Calculated properties

We ran PBEsol on a (001) film of Mn3Co2 (about 9 Å thick ({11-21} on the underlying hexagonal axes), with Ir for the outermost Co) (remark: doubtful) and found that its work function is 4.9 eV. When the (100) surface of CoNi3Cu2 (Pmn21) (7.4 Å film) is calculated with HSE06 (remark: doubtful), the work function is 4.2 eV. We ran HSEsol on a (10-10)-oriented surface of ZnCo3 (R-3m) (6.5 Å film) and found that its work function is 4.4 eV. When a (100)-oriented surface of Al11Cu (C2/m) (7.2 Å film) is calculated with N12, the work function is 3.7 eV. We ran vdW-DF2 on a (100)-oriented surface of PtFe8 (I4/mmm) (17.1 Å film) and found that its work function is 4.5 eV. We ran LDA on the (010) surface of TiPt2 (Immm) (5.7 Å film) and found that its work function is 4.3 eV. We ran r2SCAN on a (100) surface slab of Ag6Pt5 (about 9 Å thick ({211} on the underlying cubic axes)) and found that its work function is 5.3 eV. We ran EV93 on a (11-20)-oriented surface of PbHf2C MAX phase (6.7 Å film) and found that its work function is 3.1 eV. When a (010)-oriented surface of In2AgBa2 (C2/m) (7.8 Å film) is calculated with HSE06, the work function is 2.4 eV. We ran r²SCAN+D3(BJ) on a (100)-oriented surface of VO (P4/nmm) (4.2 Å film) and found that its work function is 3.5 eV. When a (100) surface slab of Ga2Pt2Ba (about 9 Å thick) is calculated with PBEsol, the work function is 3.5 eV. When a (100)-oriented surface of PdCo2Ti2 (P4/mbm) (10.1 Å film) is calculated with r2SCAN, the work function is 4.0 eV.